Computed values

DFT (r2SCAN) predicts that AsNpS (P4/nmm) has a density of states within about 0.2 eV of the Fermi level of 0.498 states/eV per atom, a spin polarisation near the Fermi level of 69.57 % and a largest spin moment on one atom of 3.556 μB. DFT-PBEsol gives Au2In5SbSn (Imm2) a density of states within about 0.2 eV of the Fermi level of 0.414 states/eV per atom. DFT-PBEsol gives Ba2Cu2PAs (P-6m2) (+1.5% biaxial strain in the (10-10) plane) a density of states within about 0.2 eV of the Fermi level of 0.178 states/eV per atom, an energy relative to the unstrained cell of 3.687 meV/atom and a mean in-plane stress, positive in tension of 1.767 GPa. hybrid DFT (HSE06) predicts that Al2MoRh3 (P4/mmm) (+1.5% uniaxial strain along [001], other dimensions held) (remark: doubtful: the average over energy may be far from the value at the Fermi level itself, and can even change the other way) has a density of states within about 0.2 eV of the Fermi level of 0.202 states/eV per atom.